formula & system & functional & remark & Mo 3d5/2 core-level binding energy relative to E$_F$ (calibrated against one experimental peak) [eV] & E$_B$(Mo 3d5/2) − E$_B$(substrate Mo 3d5/2) [eV] & initial-state term of ΔE$_B$(Mo 3d5/2) relative to the substrate line [eV] & final-state (screening) contribution to the Mo 3d5/2 binding energy shift from the substrate line [eV] \\
\hline
adsorbate-free Mo(110) & surface Mo atom (bonded to 10 Mo, and to C of the adsorbate; level with the adsorbate-free surface's top heavy atom; one of 3 alike) beside intact adsorbed Mo(C6H6)2, adsorbed at an areal density of 0.89/nm² & r2SCAN ΔSCF on r2SCAN+rVV10 geometries & its lab check passed, but had no case like this; partly dissociated, with a bond stretched by over 18% & 227.77 & -0.12 & -0.04 & -0.08 \\